Calculated properties

1. MgLa2Co2 in Cmmm, ferromagnetic order: optB88-vdW (remark: doubtful: it includes the strain energy of another functional's geometry) formation energy 0.0 eV/atom
2. Sr2CoPd3Ga4 in P-4m2: LDA (remark: doubtful: it includes the strain energy of another functional's geometry) formation energy -0.6 eV/atom
3. CoNiAg14 in Cmmm: LDA (remark: doubtful: it includes the strain energy of another functional's geometry) formation energy 0.1 eV/atom
4. C6H6O4 in P21: LDA (remark: doubtful: it includes the strain energy of another functional's geometry) formation energy -0.5 eV/atom
5. Ir2Rh3Ag in P3m1: PET-OMat-S (machine-learned potential) formation energy 0.1 eV/atom
6. CoIn2SiO6 in R3: PBEsol formation energy -1.7 eV/atom
7. HfPdNiAl in P-3m1: rSCAN formation energy -0.8 eV/atom
8. Au2Ga2S3Te in C2: HSE06 formation energy -0.4 eV/atom
9. YInIr2O7 in Imma: LDA (remark: doubtful: it includes the strain energy of another functional's geometry) formation energy -2.0 eV/atom
10. ZrNiSi in Pnma: MACE-MPA-0 (machine-learned potential) formation energy -0.9 eV/atom
11. CoMn2VO6 in R3: optB86b-vdW (remark: doubtful: it includes the strain energy of another functional's geometry) formation energy -1.9 eV/atom
12. TaMo3Se6Te2 in P-6m2: HSE06+D3(BJ) (remark: doubtful: it includes the strain energy of another functional's geometry) formation energy -0.6 eV/atom
13. HgZn2SeTe2 in C222: HSE06 formation energy -0.4 eV/atom
14. Sr3Bi2 in R-3: PET-MAD-S 1.6 (machine-learned potential) formation energy -1.1 eV/atom
15. NaHgSe in C2/m: PET-MAD-S 1.6 (machine-learned potential) formation energy -0.7 eV/atom
16. Ag2ZnSiS2Te2 in Pm: SG4 (remark: doubtful: it includes the strain energy of another functional's geometry) formation energy -0.2 eV/atom
17. TiTa2W8 in C2/m: PET-MAD-S 1.6 (machine-learned potential) formation energy -0.1 eV/atom
18. MoTi2NbN4 in R3m: r2SCAN formation energy -1.3 eV/atom
19. Mn2Ge in P-62m: SCAN+rVV10 (remark: doubtful: it includes the strain energy of another functional's geometry) formation energy -0.2 eV/atom
20. RbNaMgCdBi2 in Pmm2: LDA formation energy -0.4 eV/atom
21. Cd3N2 in P-3m1: LDA formation energy 0.5 eV/atom [measured: Cd3N2 (Ia-3): formation enthalpy = 162 kJ/mol (298 K)]
22. Co4NiSi5 in P4/m: PBEsol formation energy -0.5 eV/atom
23. ScIn2Al2As5 in R3m: r2SCAN formation energy -0.6 eV/atom
24. MgNb5O12 in C2: r2SCAN+D3(BJ)-ATM (remark: doubtful: it includes the strain energy of another functional's geometry) formation energy -2.7 eV/atom
25. LiCu3 in Pm-3m: PBEsol formation energy 0.0 eV/atom
26. SrFeCr2O8 in P-3m1: PBEsol formation energy -2.0 eV/atom
27. Na2MgHgF6 in R3: SevenNet-0 (machine-learned potential) formation energy -2.5 eV/atom
28. Pd5P in Cmme: MACE-MPA-0 (machine-learned potential) formation energy -0.1 eV/atom
29. Ca4Ni4Cd in C2/m: HSE06 formation energy -0.1 eV/atom
30. Mg2CuGaSe4 in Aem2: PBEsol formation energy -0.8 eV/atom
31. PtNi5Si6 in Pmm2: PET-OMat-S (machine-learned potential) (remark: doubtful) formation energy -0.5 eV/atom
32. BeHg6Te7 in R3: PET-OMAD-S (machine-learned potential) formation energy -0.2 eV/atom